First-principles data

r2SCAN run on cubic yttria, Zr-on-Y substitution, charge state +1, at the Y site coordinated by 6 O at 2.25–2.33 Å (remark: such values missed their lab check, which had only other elements) finished: ΔE_B(Y 3d) relative to the perfect crystal (initial state, mean of 6 atoms 3.5 Å from the defect centre) = 0.34 eV, Y 3d E_B(defective) − E_B(pristine) in the initial-state picture for an atom 4.0 Å from the defect centre = 0.28 eV